Computed values

According to r2SCAN, CeSi4Th in No. 119 has a bulk modulus B_0 of 93 GPa.
At the r2SCAN level, IrZn in P-6m2 shows a bulk modulus B_0 of 234 GPa.
According to r2SCAN, SrCaGe in Pnma has a bulk modulus B_0 of 36 GPa.
At the r2SCAN level, Mg3ZnO4 in Pmn21 shows a bulk modulus B_0 of 130 GPa.
At the r2SCAN level, Ti2WGe2 in P4/mbm shows a bulk modulus B_0 of 177 GPa.
According to r2SCAN, Ba2GeP2 in No. 14 has a bulk modulus B_0 of 39 GPa.
According to r2SCAN, Ru3Si2Zn in No. 164 has a bulk modulus B_0 of 259 GPa.
At the r2SCAN level, PRu in No. 14 shows a bulk modulus B_0 of 221 GPa.
According to r2SCAN+rVV10, YScO3 in Pnma has a bulk modulus B_0 of 183 GPa.
According to r2SCAN, BaPt2 in No. 227 has a bulk modulus B_0 of 116 GPa.
According to r2SCAN, InS4Y8 in No. 87 has a bulk modulus B_0 of 69 GPa.
At the r2SCAN+rVV10 level, Al2GeMo3Si3 in No. 107 shows a bulk modulus B_0 of 192 GPa.